Calculated properties

formula, symmetry, system, functional, d(Nb–As) for the 4 closest As atoms [Å]
zincblende InAs, "F-43m, No. 216", "Nb-for-In substitution (NbIn), charge state +1, 1 unpaired electron", r2SCAN meta-GGA, 2.53